{"compound": "BaAgBi", "space_group": "P63/mmc", "method": "HSE06", "calculated energy separation between the highest filled and lowest empty states [eV]": 0.000}
{"compound": "I2RbTl", "space_group": "R3m", "system": "Pb substituting for Tl, 1 out of 7", "method": "HSE06", "remark": "doubtful", "calculated energy separation between the highest filled and lowest empty states [eV]": 0.803, "maximum local spin moment [μ_B]": 0.501}
{"compound": "In2Ga2S3Te", "space_group": "P3m1", "system": "I substituting for S (site 1 of 3), 1 in 12", "method": "LDA", "calculated energy separation between the highest filled and lowest empty states [eV]": 0.000}
{"compound": "Ba2O9V3", "space_group": "P21", "system": "Cl substituting for O (site 9 of 9), 1 out of 18", "method": "LC-ωPBE", "calculated energy separation between the highest filled and lowest empty states [eV]": 8.157, "total magnetic moment per cell [μ_B]": 3, "maximum local spin moment [μ_B]": 1.589}
{"compound": "GaAl5N4P2", "space_group": "P3m1", "system": "neutral Al-on-P antisite (next to 4 Al), 36-atom cell", "method": "TM", "calculated energy separation between the highest filled and lowest empty states [eV]": 0.000}
{"compound": "La8PtGe5", "space_group": "I-4", "system": "Sb substituting for Ge (site 2 of 2), 1 in 10", "method": "optB88-vdW", "calculated energy separation between the highest filled and lowest empty states [eV]": 0.000}
{"compound": "Al2NP", "space_group": "R3m", "method": "r2SCAN+D3(BJ)", "calculated energy separation between the highest filled and lowest empty states [eV]": 0.000}
{"compound": "Sn2PtS2Se4", "space_group": "P3m1", "system": "As substituting for S (next to 3 Pt), 1 in 8", "method": "LDA", "calculated energy separation between the highest filled and lowest empty states [eV]": 0.000}
{"compound": "Al2AsIn2P3", "space_group": "Cmm2", "system": "Fe substituting for Al, 1 out of 8", "method": "PBEsol", "remark": "doubtful: the moment doesn't fit the electron count, so bands are partly filled on this k-mesh", "calculated energy separation between the highest filled and lowest empty states [eV]": 0.000}
{"compound": "AgAs3Sn2", "space_group": "Cc", "system": "Ge substituting for As (site 1 of 3), 1 out of 18", "method": "LDA", "calculated energy separation between the highest filled and lowest empty states [eV]": 0.000}
{"compound": "AlN6Sc2Y3", "space_group": "C2/m", "method": "vdW-DF-C09", "calculated energy separation between the highest filled and lowest empty states [eV]": 0.141}
{"compound": "Ge2Si", "space_group": "C2221", "system": "neutral Ge interstitial, periodic cell with 24 atoms", "method": "HSE06", "calculated energy separation between the highest filled and lowest empty states [eV]": 0.000}
{"compound": "GaLaSe2", "space_group": "C2", "system": "neutral La monovacancy, periodic cell with 32 atoms", "method": "LDA", "calculated energy separation between the highest filled and lowest empty states [eV]": 0.000}
{"compound": "magnesium tetraboride", "space_group": "Pnma", "system": "Ru substituting for Mg, 1 out of 8", "method": "B3LYP", "remark": "doubtful: the moment doesn't fit the electron count, so bands are partly filled on this k-mesh", "calculated energy separation between the highest filled and lowest empty states [eV]": 0.000, "total magnetic moment per cell [μ_B]": 1.5, "maximum local spin moment [μ_B]": 1.001}
{"compound": "BeGePAs", "space_group": "I212121", "system": "neutral P vacancy, 64-atom cell", "method": "HSE06", "calculated energy separation between the highest filled and lowest empty states [eV]": 0.451, "total magnetic moment per cell [μ_B]": 1, "maximum local spin moment [μ_B]": 0.136}
{"compound": "TlSe-type In0.5Ga0.5Te", "system": "Si substituting for Ga, 1 out of 8", "method": "OFR2", "calculated energy separation between the highest filled and lowest empty states [eV]": 0.000}
{"compound": "AuRbTe", "space_group": "P63/mmc", "system": "I substituting for Te, 1 out of 8", "method": "HSE06", "calculated energy separation between the highest filled and lowest empty states [eV]": 0.000}
{"compound": "BaO8S2Zn", "space_group": "P-3", "system": "neutral S monovacancy, periodic cell with 36 atoms", "method": "r2SCAN", "calculated energy separation between the highest filled and lowest empty states [eV]": 2.166}
{"compound": "Cs3PoSe", "space_group": "P-6", "system": "As substituting for Po (site 2 of 2), 1 out of 6", "method": "PBE0", "calculated energy separation between the highest filled and lowest empty states [eV]": 1.914, "total magnetic moment per cell [μ_B]": 1, "maximum local spin moment [μ_B]": 0.336}
{"compound": "Cl6CsInK2", "space_group": "R3", "system": "Sr substituting for K (site 2 of 2), 1 out of 6", "method": "DD-r2SCANH", "calculated energy separation between the highest filled and lowest empty states [eV]": 3.593, "total magnetic moment per cell [μ_B]": 1, "maximum local spin moment [μ_B]": 0.498}
{"compound": "In6As5Sb", "space_group": "C2", "system": "neutral As vacancy (site 3 of 5), 36-atom cell", "method": "PBEsol", "calculated energy separation between the highest filled and lowest empty states [eV]": 0.000}
{"compound": "Hg4Se6Si", "space_group": "Cc", "system": "Al substituting for Si, 1 out of 4", "method": "HSE06", "remark": "doubtful: a missing or small moment may come from starting with too little spin, or none", "calculated energy separation between the highest filled and lowest empty states [eV]": 0.000}
{"compound": "Ta2SnO6", "space_group": "C2/c", "system": "Bi substituting for Ta, 1 in 8", "method": "r2SCAN", "calculated energy separation between the highest filled and lowest empty states [eV]": 0.564}
{"compound": "silicon dioxide", "space_group": "P1", "system": "Nb substituting for Si (site 2 of 4), 25% Nb substitution", "method": "evGW@r2SCAN", "calculated energy separation between the highest filled and lowest empty states [eV]": 5.151}